| compound | system | theory | average Bader charge of 2 Ge atoms 3.7 Å from the defect center [e] | Bader atomic charge at a single Ge site (distance to defect centre: 3.8 Å) [e] | Bader atomic charge at a single Ge site (distance to defect centre: 4.0 Å) [e] | Bader atomic charge at a single Ge site (distance to defect centre: 4.2 Å) [e] | Bader atomic charge at a single Ge site (distance to defect centre: 4.3 Å) [e] | Bader atomic charge at a single Ge site (distance to defect centre: 4.4 Å) [e] |
|---|---|---|---|---|---|---|---|---|
| diamond-cubic germanium | O in an interstitial position complexed with a substitutional S atom (O_i–S_Ge), experimental lattice constants, q = 0 | r2SCAN meta-GGA | 0.00 | 0.03 | 0.00 | 0.00 | 0.04 | -0.01 |